First-principles data

Formula; Symmetry; Functional; Largest clamped Pockels coefficient r [pm/V]; Largest clamped n³r [pm/V]; Clamped n³r over the permittivity along the field in the best direction [pm/V]
AgGaMg2Te4; I-42m; at 0 K, r2SCAN+rVV10; 4.10; 72.1; 8.10
NaO6Se2Y; R3; at 0 K, r2SCAN+rVV10; 4.70; 27.9; 2.60